monoclinic FeCsPO₄ in P2₁, No. 4 by r²SCAN+U => magnetic moment per atom 0.0 μ_B/atom
monoclinic PuFe₂Cl₈ in C2/m, No. 12 by r²SCAN+U+rVV10 => magnetic moment per atom 0.0 μ_B/atom
triclinic Ir₂CuBa₄O₉ in P1, No. 1 by r²SCAN+U => magnetic moment per atom 0.1 μ_B/atom
tetragonal Ga₂Cu₅Mn in P4/mmm, No. 123 by r2SCAN meta-GGA => magnetic moment per atom 0.0 μ_B/atom
rhombohedral CoMn₃Ta₂ in R-3m, No. 166 by r2SCAN meta-GGA => magnetic moment per atom 1.2 μ_B/atom
monoclinic PuIn₃Y₂Te₆ in C2/m, No. 12 by r²SCAN+rVV10 => magnetic moment per atom 0.0 μ_B/atom
WFe3Al2 in P4/mmm by r2SCAN meta-GGA => magnetic moment per atom 0.0 μ_B/atom
orthorhombic NpPb₂TlO₈ in Cmmm, No. 65 by r2SCAN meta-GGA => magnetic moment per atom 0.1 μ_B/atom
CePuN2 in R-3m by r2SCAN meta-GGA => magnetic moment per atom 0.0 μ_B/atom
tetragonal InPtFeO₆ in P4₂nm, No. 102 by r²SCAN+U => magnetic moment per atom 0.0 μ_B/atom
cubic Fe₅Mo in F-43m, No. 216 by r2SCAN meta-GGA => magnetic moment per atom 1.9 μ_B/atom
tetragonal MnKCl₃ in P4/mbm, No. 127 by r²SCAN+U => magnetic moment per atom 0.0 μ_B/atom